compound & symmetry & method & ΔHf [eV/atom] \\
\hline
Al1 Ga3 Ti4 & Pmmm & RPBE & -0.44 \\
Cd5 S2 Se4 Sn1 & P3m1 & PBE+D3 & -0.58 \\